{"compound": "clean (10-10) surface of ruthenium", "system": "aniline adsorbed, cell footprint 0.92 nm², gas pressure set to 10 Pa", "method": "transition-state theory on r2SCAN+rVV10", "remark": "r2SCAN+rVV10's magnetism here may be an artefact", "log10 of the equilibrium fractional coverage by the intact molecule, ignoring reactions (250 °C)": 0.0}
{"compound": "clean (111) surface of copper", "system": "bis(cyclopentadienyl)ruthenium adsorbed on a full inhibitor layer of butylphosphonic acid (bound by BuPO3H2 → PC4H10O3* + ½ H2; 5.4 per nm²), less one molecule per cell,, cell footprint 1.48 nm², gas pressure set to 10 Pa", "method": "transition-state theory on optB88-vdW//r2SCAN+rVV10", "remark": "not checked against measurements; the reference layer relaxed to a lower form; with estimated vibrations", "log10 of the equilibrium fractional coverage by the intact molecule, ignoring reactions (250 °C)": -7.2}